Simulation summary

Crystal & Symmetry & System & Method & Remark & Result \\
\hline
ordered Ba0.5Sr0.125Ca0.375Te & R-3m & - & r2SCAN+rVV10 & - & computed energy gap 1.84 eV \\
InGaTe3 & P1 & neutral gallium-on-indium antisite defect (GaIn), 30-atom supercell & RS-DDH & - & computed largest energy gap near the Fermi level 1.013 eV; computed ε(lowest unoccupied) − ε(highest occupied) 1.013 eV \\
Nb2CrRu & P4/mmm & - & WC & - & electronic DOS in a window of about ±0.2 eV centered on the Fermi energy 0.469 states/eV per atom; average Fermi velocity 3.668 10⁵ m/s \\
Zr2NbSe6 & C2/m & - & r2SCAN+D3(BJ) & - & electronic DOS in a window of about ±0.2 eV centered on the Fermi energy 0.363 states/eV per atom \\
Hf3NbAl8 & Cm & Si substituting for Al (site 2 of 4), 1 in 24 & r2SCAN+SOC & doubtful: it includes the strain energy of another functional's geometry & ΔE_sub 0.54 eV \\
Ti3VRh4 & I4/mmm & - & GGA-PBEsol & - & volume 14.2 Å3/atom \\
LiCN4H2O & P-1 & sheet, number of layers: 1 & r2SCAN+D3(BJ) & doubtful & harmonic average of the effective mass of holes over crystal directions 7.110 m_0 \\
Ag2ZnSnO4 & Pc & - & SevenNet-0 (machine-learned potential) & - & heat of formation -0.91 eV/atom \\
ZrTaC(110) slab & C2/m & film thickness 6.1 Å & SG4 & - & electronic DOS in a window of about ±0.2 eV centered on the Fermi energy 0.961 states/eV per atom \\
BSe & R-3m & - & rev-vdW-DF2 & - & strong-absorption onset (α = 10 μm⁻¹) 3.250 eV; reflectivity R(λ = 589 nm) 26.15 %; refractive index at 589 nm 3.093; extinction coefficient at 589 nm 0.000; refractive index at 193 nm 2.379; extinction coefficient at 193 nm 2.836 \\
Ir5InGa4 & P4/mmm & (110) surface, 6.3 Å film & r²SCAN & - & surface formation energy 1.59 J/m2 \\
La2SnGe2 & P4/mbm & neutral tin-on-germanium antisite defect (SnGe), 30-atom supercell & r²SCAN & - & largest displacement magnitude among host-lattice atoms 0.092 angstrom \\
WCo2Pt(100) slab & I-4m2 & film thickness 9.1 Å & r2SCAN+rVV10 & - & WF 4.97 eV \\
Pu(110) slab & Fddd & film thickness 10.3 Å & SevenNet-l3i5 (machine-learned potential) & - & surface formation energy 0.78 J/m2 \\
SrB$_2$F$_8$ & C2/m & zinc incorporated on the boron sublattice, 1 in every 8 substituted & HSE & doubtful: it includes the strain energy of another functional's geometry & ΔE_sub 6.96 eV \\
ordered Sc0.75Ga0.25N(010) slab & C2/m & film thickness 4.7 Å & GGA-PBEsol & - & VBM depth below vacuum 3.65 eV \\
Y2ScAs2 & P4/mbm & neutral Y vacancy, 30-atom cell, from the pure elements & MACE-MPA-0 (machine-learned potential) & - & defect formation enthalpy ΔH_f 2.30 eV \\
β1-K2UF6(10-10) slab & - & film thickness 5.7 Å & HSE & doubtful: it includes the strain energy of another functional's geometry & surface formation energy 0.32 J/m2 \\
MnNi3Ga & C2/c & (110) surface, 7.8 Å film & SOGGA & - & WF 4.55 eV \\
Mn4RhCo3 & I4/mmm & neutral cobalt-on-rhodium antisite defect (CoRh), 32-atom cell, μ_i = μ_i(pure element) & r2SCAN+rVV10 & - & defect formation enthalpy ΔH_f 0.43 eV \\
FeCoNi & - & (001) film, thickness ≈ 11 Å, indices referred to the ordered cell, Mn substituted for the outermost Fe & HSE & - & magnetic moment per atom 2.01 Bohr magnetons per atom \\
Ga3Al5As8 & Pmm2 & Hg substituting for Ga (site 1 of 2), 1 in 6 & DFT-LDA & - & computed largest energy gap near the Fermi level 0.752 eV; computed ε(lowest unoccupied) − ε(highest occupied) 0.000 eV \\
YSc2InN & P4/mmm & neutral yttrium-on-scandium antisite defect (YSc), 30-atom supercell & HSE & - & electronic DOS in a window of about ±0.4 eV centered on the Fermi energy 0.395 states/eV per atom \\
AgAl3(100) slab & P4/nmm & film thickness 7.2 Å & HISS & - & computed energy gap 0.00 eV \\